| Formula | Space group | System | Functional | Remark | Result |
|---|---|---|---|---|---|
| rock-salt lanthanum phosphide | Fm3̄m | - | PBEsol | - | Poisson's ratio (Voigt–Reuss–Hill average) 0.252; longitudinal acoustic velocity (polycrystalline average) 5.148 km/s; transverse wave speed cT in a polycrystalline solid 2.964 km/s; elastic-constant Debye temperature TD 328.0 K |
| KSnBi | P63mc | - | PBEsol | without LO-TO splitting | maximum zone-center phonon frequency (no LO-TO splitting) 152 1/cm |
| A7 antimony | - | ε_biax = +1% in the (0001) plane | PBEsol | - | εzz (z normal to the (0001) plane) -1.061 % |
| TaGeC2 | R3m | - | PBEsol | - | density 8.816 g/cm³; average nearest-neighbor distance 2.020 Å; lattice parameter a 3.266 Å; c lattice constant 16.98 Å; average nearest-neighbor distance at the 4-coordinate Ge site 2.011 Å |